First-principles data

crystal; space group; method; result
tetragonal Sc5Cu2Bi; I4/mcm; r²SCAN; "average volume of scandium atoms by Bader partitioning 14.0 Å^3; average volume of copper atoms by Bader partitioning 27.6 Å^3; average volume of bismuth atoms by Bader partitioning 41.0 Å^3"
Sr2CrSnO6; C2/m; r2SCAN+U; "average volume of strontium atoms by Bader partitioning 15.5 Å^3; average volume of chromium atoms by Bader partitioning 6.7 Å^3; average volume of tin atoms by Bader partitioning 9.3 Å^3; average volume of oxygen atoms by Bader partitioning 12.6 Å^3"
ThCr2Si2-type LaCo2Si2; -; r²SCAN; "average volume of lanthanum atoms by Bader partitioning 20.1 Å^3; average volume of cobalt atoms by Bader partitioning 14.1 Å^3; average volume of silicon atoms by Bader partitioning 16.4 Å^3"
triclinic C20H10Cl2N2O2; P-1; r2SCAN+rVV10; "average volume of carbon atoms by Bader partitioning 9.2 Å^3; average volume of hydrogen atoms by Bader partitioning 5.4 Å^3; average volume of oxygen atoms by Bader partitioning 16.4 Å^3; average volume of nitrogen atoms by Bader partitioning 12.7 Å^3; average volume of chlorine atoms by Bader partitioning 31.1 Å^3"